According to HSE06-D3(BJ)//r2SCAN+rVV10, the reaction Al* + 3 F* + 3 iPrOH(g) → Al(OiPr)3(g) + 3 HF(g) at the added Al atom (originally bonded to 5 F) on α-AlF3(01-12) with a single AlF3 ad-unit (surface unit cell of 1.92 nm²) (remark: r2SCAN+rVV10 missed its lab check on which materials etch) has an energy change of the overall reaction per etched atom of 4.58 eV.

At the rev-vdW-DF2//r2SCAN+rVV10 level, the etch reaction SnF4(s) + 3 Hacnac(g) → SnF(acnac)3(g) + 3 HF(g) (acnac = 4-iminopent-2-en-2-olate) of bulk SnF4 crystal (I4/mmm) (remark: only r2SCAN+rVV10 has a lab check's verdict) shows an energy change of the overall reaction per etched atom of 1.46 eV.